First-principles data

[HSE06 ΔSCF on r2SCAN+rVV10 geometries] amorphous HfO2 with 6.7 OH per nm², Hf atom (in C4H12HfN2; bonded to 2 N, and to 4 O of the surface) of the adsorbed product of the step O-H* + O-Hf(NMe2)3* → (O)2Hf(NMe2)2* + HNMe2 (earlier: Hf(NMe2)4 binds at O-H and loses NMe2 as HNMe2), coverage 0.84 per nm² (remark: its lab check passed, but had no case like this; one small patch, and a learned potential made the glass; the product may have lower forms; less sure for a transition metal in a compound): ΔEB(Hf 4f7/2) relative to the substrate line = -0.27 eV